Simulation summary

Formula & System & Functional & Remark & Result \\
\hline
amorphous SiO₂ with 4.1 OH per 100 Å² of surface & reaction O-H* + CoCp(CO)2 → O-Co(CO)2* + CpH (CoCp(CO)2 = dicarbonyl(cyclopentadienyl)cobalt), supercell area 1.45 nm², p_gas = 10 Pa & transition-state theory on rev-vdW-DF2//r²SCAN+rVV10 & this method missed its lab check on sticking probabilities; a lower path may exist; one patch of a glass that a learned potential made; other bonds change too; the slab has a lower form & Arrhenius E_a of the reaction from the adsorbed state at 250 °C 1.89 eV; log10 of the first-order rate constant for reaction of the adsorbed species, in s⁻¹, at 250 °C -5.1; log10 of the reverse rate constant in s⁻¹ at 250 °C 7.0; decadic logarithm of the reaction probability per incident molecule at 250 °C -15.8 \\
β-Si3N4(0001) with 6.0 OH and 6.0 NH per nm² & reaction OH* + AcOH → OAc* + H2O (AcOH = acetic acid), 1.50 nm² cell, gas at 10 Pa & transition-state theory on optB88-vdW//r²SCAN+rVV10 & r2SCAN+rVV10 missed its lab check on sticking probabilities; the slab has a lower form & Arrhenius E_a of the reaction from the adsorbed state at 250 °C 1.66 eV; log10 of the first-order rate constant for reaction of the adsorbed species, in s⁻¹, at 250 °C -4.5; log10 of the reverse rate constant in s⁻¹ at 250 °C 0.7; decadic logarithm of the reaction probability per incident molecule at 250 °C -14.1 \\
pristine Ru(0001) & reaction HfCl4 → HfCl3* + Cl* at a full inhibitor layer of butylamine (bound by BuNH2 → C4H10N* + ½ H2; 2.5 per nm²), less one molecule per cell,, supercell area 1.57 nm², p_gas = 10 Pa & transition-state theory on optB88-vdW//r²SCAN+rVV10 & not checked against measurements; with estimated vibrations & Arrhenius E_a of the reaction from the adsorbed state at 250 °C 0.22 eV; log10 of the first-order rate constant for reaction of the adsorbed species, in s⁻¹, at 250 °C 11.0; log10 of the reverse rate constant in s⁻¹ at 250 °C 11.9; log10 of the site-normalised forward rate (s⁻¹) at 250 °C, reverse step neglected 4.1 \\